Simulation summary

formula & space group & functional & density of states N(E) averaged over approximately E$_F$ ± 0.4 eV [states/eV per atom] \\
\hline
Nb2Mn3Pt & R-3m & r2SCAN+rVV10 & 0.943 \\
Sr$_2$Ti$_2$AsSbOF$_2$ & No. 107 & HSE06 hybrid DFT & 0.247 \\